At the RPBE level, F at the Cu(111)/α-Al2O3(0001) coincidence interface with Al-terminated α-Al2O3 (one impurity atom per 0.72 nm², near-coincidence match of 13:4 surface cells, in-plane rotation 13.9°, misfit accommodated by straining Al2O3 -4.2% and -4.2%) (remark: not checked against measurements; an idealized interface, with no sites tried inside the Al2O3; the cell's two interfaces act on each other across the thin layer) shows a segregation energy at the most stable site, relative to a substitutional site in bulk Cu (negative = favorable segregation) of -2.46 eV.